## FeCo6Ni2 [Immm], (010) surface, 11.0 Å film
DFT-PBEsol results
work function Φ: 4.51 eV

## Mn4Si2Y [Cmmm, #65], (110) face, 14.7 Å film
optB88-vdW results
work function Φ: 4.88 eV